Q: What does HSE06 hybrid DFT give for the (010) surface of Sr2PdIn2 (space group C2/m) (8.8 Å film) (remark: doubtful: it includes the strain energy of another functional's geometry)?
A: The γ_surf is 0.7 J m⁻².